First-principles data

r²SCAN+rVV10 run on bare Ru(0001) surface, reaction [C6H17N2Si]* + HfI4 → I* + [C6H17N2Si]HfI3* at a full inhibitor layer of bis(dimethylamino)dimethylsilane (bound by SiMe2(NMe2)2 → SiC6H17N2* + ½ H2; 1.9 per nm²), cell footprint 1.57 nm² (remark: an unconfirmed saddle) finished: Bader atomic charge of the Ru atom taking part in the reaction, at the transition state = -0.07 e, Bader atomic charge of the N atom taking part in the reaction, at the transition state = -1.47 e, Bader atomic charge of the Hf atom taking part in the reaction, at the transition state = 1.99 e, Bader atomic charge of the I atom taking part in the reaction, at the transition state = -0.47 e